crystal	space group	system	experiment	theory	result
Ba₂AsTaO₆	P4/mmm	-	-	r2SCAN meta-GGA	density 7.366 g/cm³; mean distance to the nearest neighbour 2.177 Å; lattice constant a 4.093 Å; lattice constant c 8.433 Å; mean distance from the As site to its 6 nearest neighbours 2.117 Å
Pb₂MgS₂Se	P3m1	-	-	DFT (PBEsol)	density 6.763 g/cm³; mean distance to the nearest neighbour 2.811 Å; lattice constant a 4.046 Å; lattice constant c 10.07 Å; mean distance from the Mg site to its 6 nearest neighbours 2.729 Å
Ga5AlP6	C222	-	-	DFT (PBE)	density 3.727 g/cm³; mean distance to the nearest neighbour 2.382 Å; lattice constant a 5.505 Å; lattice constant b 16.51 Å; lattice constant c 5.505 Å; mean distance from the P site to its 4 nearest neighbours 2.384 Å
FeNiP	P6̄2m	-	-	DFT (PBE)	density 7.343 g/cm³; mean distance to the nearest neighbour 2.233 Å; lattice constant a 5.783 Å; lattice constant c 3.408 Å; mean distance from the Fe site to its 11 nearest neighbours 2.542 Å
Ga₃P₂Sb	P2/m	-	-	r2SCAN meta-GGA	density 5.684 g/cm³; mean distance to the nearest neighbour 2.596 Å; lattice constant a 6.499 Å; lattice constant b 3.742 Å; lattice constant c 9.440 Å; β of the conventional cell 90.01 °
LaLuAl₂O₆	R32	-	-	DFT (PBE)	density 7.257 g/cm³; mean distance to the nearest neighbour 1.988 Å; lattice constant a 5.327 Å; lattice constant c 12.96 Å
Ni8GeSi7	R3	-	-	DFT (PBEsol)	density 6.754 g/cm³; mean distance to the nearest neighbour 2.353 Å; lattice constant a 6.346 Å; lattice constant c 15.62 Å; mean distance from the Ni site to its 13 nearest neighbours 2.575 Å
Ti₄WC₂N₃	R3m	-	-	r2SCAN meta-GGA	density 7.425 g/cm³; mean distance to the nearest neighbour 2.129 Å; lattice constant a 3.028 Å; lattice constant c 37.28 Å; mean distance from the W site to its 6 nearest neighbours 2.172 Å
CdWMoO₆	P4̄2₁m	-	-	rev-vdW-DF2	density 7.242 g/cm³; mean distance to the nearest neighbour 1.952 Å; lattice constant a 4.816 Å; lattice constant c 9.652 Å; mean distance from the W site to its 4 nearest neighbours 1.898 Å
Ge₃As₄	Fd3̄m	-	-	DFT (PBE)	density 5.317 g/cm³; mean distance to the nearest neighbour 2.552 Å; lattice constant a 10.89 Å; mean distance from the As site to its 4 nearest neighbours 2.605 Å
NaCl-type BaTe	-	+1.2% uniaxial strain parallel to [001]	unstrained BaTe (Fm-3m): density 5.13 g/cm³ (298 K)	DFT (PBE)	density 4.895 g/cm³; mean distance to the nearest neighbour 3.539 Å; shortest distance from Ba to its first shell of neighbours 3.539 Å; longest distance from Ba to its first shell of neighbours 3.587 Å; mean transverse strain -0.143 %
ordered ZnIn₀.₅Ga₀.₅AlO₄	Pm	-	-	DFT (PBE)	density 5.337 g/cm³; mean distance to the nearest neighbour 1.945 Å; lattice constant a 5.580 Å; lattice constant b 3.217 Å; lattice constant c 8.810 Å; β of the conventional cell 101.9 °
Mn3GaN	Pm-3m	spins alternating (111) planes	-	DFT (PBEsol)	density 7.895 g/cm³; mean distance to the nearest neighbour 2.019 Å
RuCo₂TiSi₈	P4/mmm	-	-	DFT (PBEsol)	density 4.899 g/cm³; mean distance to the nearest neighbour 2.337 Å; lattice constant a 5.012 Å; lattice constant c 6.633 Å; mean distance from the Ti site to its 8 nearest neighbours 2.578 Å
rock salt KBr	-	-	density 2.75 g/cm³ (NaCl type, 293 K, X-ray), a = 6.57 Å (cubic)	r2SCAN meta-GGA	density 2.739 g/cm³; mean distance to the nearest neighbour 3.304 Å; lattice constant a 6.608 Å; mean distance from the K site to its 6 nearest neighbours 3.304 Å
TaW₂B₆	P6/mmm	-	-	DFT (PBEsol)	density 12.83 g/cm³; mean distance to the nearest neighbour 1.969 Å; lattice constant a 3.055 Å; lattice constant c 9.824 Å; mean distance from the W site to its 12 nearest neighbours 2.406 Å
Ga₈N₇As	F4̄3m	-	-	DFT (PBE)	density 5.800 g/cm³; mean distance to the nearest neighbour 2.015 Å; lattice constant a 9.424 Å; mean distance from the N site to its 4 nearest neighbours 2.015 Å
CaSnCdO₃	P4mm	-	-	rev-vdW-DF2	density 5.405 g/cm³; mean distance to the nearest neighbour 2.244 Å; lattice constant a 4.117 Å; lattice constant c 11.57 Å; mean distance from the Cd site to its 4 nearest neighbours 2.219 Å
Ge₃C	P6̄m2	-	-	DFT (PBE)	density 5.292 g/cm³; mean distance to the nearest neighbour 2.132 Å; lattice constant a 3.649 Å; lattice constant c 12.51 Å; mean distance from the C site to its 4 nearest neighbours 2.057 Å
Zr₈Al₂C₃N₃	P3̄m1	-	-	DFT (PBE)	density 6.089 g/cm³; lattice constant a 3.286 Å; mean distance from the Zr site to its first shell of neighbours 2.309 Å
CaZn₂N₂	P2/m	-	-	r2SCAN meta-GGA	density 4.893 g/cm³; mean distance to the nearest neighbour 2.051 Å; lattice constant a 3.721 Å; lattice constant b 3.305 Å; lattice constant c 5.662 Å; β of the conventional cell 104.3 °
ordered Mg₀.₆Zn₀.₄Se	Immm	-	-	DFT (PBEsol)	density 5.096 g/cm³; mean distance to the nearest neighbour 2.657 Å; lattice constant a 3.807 Å; lattice constant b 5.383 Å; lattice constant c 19.03 Å; mean distance from the Se site to its 6 nearest neighbours 2.692 Å
SnCdSe₂	R3̄m	-	-	r2SCAN meta-GGA	density 6.402 g/cm³; mean distance to the nearest neighbour 2.903 Å; lattice constant a 4.166 Å; lattice constant c 20.14 Å; mean distance from the Cd site to its 6 nearest neighbours 2.872 Å
InAlN2	P3m1	-	-	DFT (PBE)	density 5.318 g/cm³; mean distance to the nearest neighbour 1.967 Å; lattice constant a 3.336 Å; lattice constant c 5.500 Å; shortest distance from In to another atom 2.115 Å